{"formula": "amorphous InGaZnO4 cooled from the melt at 270 K/ps", "case": "O atom (bonded to 2 In, 1 Ga and 1 Zn; 2.63 Å from the defect) at an O vacancy holding two H (charge +2; as one H on metal and a hydroxyl; the missing O was bonded to 2 In, 1 Ga and 1 Zn; nearest metals Ga at 1.7 Å, Zn at 2.2 Å, In at 2.3 Å, In at 2.3 Å and In at 3.7 Å)", "xc": "HSE06 on r²SCAN geometries", "remark": "such values missed their lab check; a learned potential made the glass", "C_Q (e²qQ/h) of ¹⁷O [MHz]": 0.86}